{"formula": "InGaZnO4 (amorphous)", "case": "O atom (bonded to 1 In, 2 Ga and 1 Zn; 3.67 Å from the defect) at an O vacancy holding two H (charge 0; as two H on metals; the missing O was bonded to 2 Ga and 1 Zn; nearest metals Ga at 1.9 Å, Zn at 2.1 Å, Ga at 2.5 Å, Ga at 3.1 Å and Zn at 3.4 Å)", "xc": "r2SCAN", "remark": "such values missed their lab check; a learned potential made the glass", "¹⁷O quadrupole coupling C_Q (eQV_zz/h) [MHz]": -3.14, "EFG asymmetry parameter η": 0.54}
{"formula": "amorphous SiO2 with 4.1 OH per 100 Å² of surface", "case": "reaction OH* + HCOOH → O2CH* + H2O, lateral cell area: 1.45 nm²", "xc": "r²SCAN+rVV10", "remark": "not checked against measurements; one patch of a glass that a learned potential made; other bonds change too; the slab has a lower form", "final-state energy with products adsorbed, relative to reactants at infinite separation [eV]": -0.47, "overall reaction energy, separated reactants to separated products [eV]": 0.10, "E_des of the gaseous product [eV]": 0.57}
{"formula": "clean (0001) facet of Ru", "case": "reaction C2H3O2* + H2 → AcOH + H* at a full inhibitor layer of acetic acid (bound by AcOH → C2H3O2* + ½ H2; 7.6 per nm²), surface cell area 1.57 nm², p = 10 Pa", "xc": "transition-state theory on rev-vdW-DF2//r²SCAN+rVV10", "remark": "r2SCAN+rVV10 missed its lab check on layers' densities and losses; includes a rearrangement of the surface", "log10 of the net rate per site in s⁻¹ at 150 °C, ignoring competing reactions": -14.6, "log10 of the net rate per site in s⁻¹ at 250 °C, ignoring competing reactions": -11.4, "log10 of the net rate per site in s⁻¹ at 350 °C, ignoring competing reactions": -9.1, "log10 of the net rate per site in s⁻¹ at 450 °C, ignoring competing reactions": -7.5}
{"formula": "amorphous HfO2 with 6.7 OH per nm²", "case": "reaction O-[C3H7Cl2Si]* + HfCp(NMe2)3 → O-Hf(C5H5)(NMe2)2* + [C3H7Cl2Si]NMe2 (HfCp(NMe2)3 = (cyclopentadienyl)tris(dimethylamido)hafnium) at a full inhibitor layer of trichloro(propyl)silane (bound by Si(nPr)Cl3 + H* → SiC3H7Cl2* + HCl; 2.5 per nm²), 1.19 nm² cell, gas at 10 Pa", "xc": "transition-state theory on optB88-vdW//r²SCAN+rVV10", "remark": "not checked against measurements; from a constrained structure, not a true saddle; one patch of a glass that a learned potential made; the final products' energy is unknown; with estimated vibrations", "log10 of the net rate per site in s⁻¹ at 150 °C, ignoring competing reactions": -37.4, "log10 of the net rate per site in s⁻¹ at 250 °C, ignoring competing reactions": -31.6, "log10 of the net rate per site in s⁻¹ at 350 °C, ignoring competing reactions": -27.7}
{"formula": "Cu", "sg": "Fm-3m, cubic", "case": "Mg-B pair (Mg on Cu's site and interstitial B), separated by 2.90 Å, 3 host atoms adjacent to both, 6 Cu around B, 108-site supercell", "xc": "r2SCAN", "shortest B-Cu interatomic distance [Å]": 1.94}
{"formula": "Si(111):H (1 H per top Si)", "case": "etch step (*Si)SiF3 + HF(g) + H2O(g) → *SiH + H2O(g) + SiF4(g) (HF breaking the last Si-Si back bond, with H2O as the proton's relay), periodic slab with a lateral area of 1.15 nm²", "xc": "transition-state theory on HSE06-D3(BJ)//r²SCAN+rVV10 with a CCSD(T) cluster correction", "remark": "r2SCAN+rVV10 missed its lab check on barriers; a lower path may exist", "log base 10 of the per-second reaction rate constant of the adsorbed species at 25 °C": -19.1, "log base 10 of the per-second reaction rate constant of the adsorbed species at 250 °C": -6.4, "log base 10 of the per-second reaction rate constant of the adsorbed species at 600 °C": 0.3}